Calculated properties

Q: What does PBEsol give for adsorbed atomic O on the (0001) surface of Ru in P63/mmc (unreconstructed, with the A step (close-packed, with a square microfacet), on the vicinal (01-19) surface with terraces 10.5 Å wide on average, between A and B steps in turn, one O per 8.1 Å of step, with O at the step, in an hcp hollow, bonded to 1 Ru of the terrace and 2 Ru of the step's foot) (remark: not checked against measurements; on a coarse k-mesh; may be a saddle)?
A: The energy above the most favorable binding site at the step is 0.29 eV.